DFT results

We ran r²SCAN on the cadmium tin oxide CdSn₂O₃ in C2/m (-2.4% uniaxial strain along [010]) and found that its longest distance from Sn to its first shell of neighbours is 2.214 Å and its mean transverse strain is 0.557 %. We ran rVV10 on herzenbergite (tin monosulfide) (+1.2% biaxial strain in the (100) plane) and found that its longest distance from Sn to its first shell of neighbours is 2.717 Å and its strain normal to the (100) plane is -0.766 %. When Hf2SnGeO8 in Immm (at 2.5 GPa) is calculated with PBEsol, the longest distance from Sn to its first shell of neighbours is 2.095 Å and the change in volume is -1.153 %. We ran PBEsol on intermetallic In₃AuSn in Cm (-1.2% biaxial strain in the (001) plane) and found that its longest distance from Sn to its first shell of neighbours is 3.455 Å and its strain normal to the (001) plane is 1.579 %. We ran PBEsol on intermetallic Ag₂CuSn in Pmn2₁ and found that its longest distance from Sn to its first shell of neighbours is 2.969 Å. When intermetallic Ni₃Cu₃Sn₂ in Pmm2 (at 4 GPa) is calculated with PBE, the longest distance from Sn to its first shell of neighbours is 2.727 Å and the change in volume is -2.696 %. We ran PBEsol on intermetallic CaPtCdSn in Amm2 (+3% biaxial strain in the (010) plane) and found that its longest distance from Sn to its first shell of neighbours is 3.529 Å and its strain normal to the (010) plane is -2.881 %. We ran r²SCAN on the tin lead hafnium oxide SnPbHf₂O₆ in Amm2 and found that its longest distance from Sn to its first shell of neighbours is 2.154 Å. When α-tin selenide in Pnma (+2.4% biaxial strain in the (100) plane) is calculated with rev-vdW-DF2, the longest distance from Sn to its first shell of neighbours is 2.844 Å and the strain normal to the (100) plane is -1.143 %. We ran PBE+D3(BJ) on Sn5S3Se7 in Cm (+1.6% biaxial strain in the (010) plane) and found that its longest distance from Sn to its first shell of neighbours is 2.751 Å and its strain normal to the (010) plane is -0.591 %. We ran r²SCAN on α-PbO2-type SnO2 in Pbcn (-2.25% uniaxial strain along [100]) and found that its longest distance from Sn to its first shell of neighbours is 2.101 Å and its mean transverse strain is 0.867 %. When the lead tin selenide Pb₅SnSe₆ in P2/m (+0.8% biaxial strain in the (010) plane) is calculated with r²SCAN, the longest distance from Sn to its first shell of neighbours is 3.062 Å.